ErPdSn (P-62m): theory against experiment

Lattice constant a. Calculations give 7.534 Å with DFT-PBEsol. Experiment gives 7.43 Å (Fe2P type).

Lattice constant c. Calculations give 3.86 Å with DFT-PBEsol. Experiment gives 3.94 Å (Fe2P type).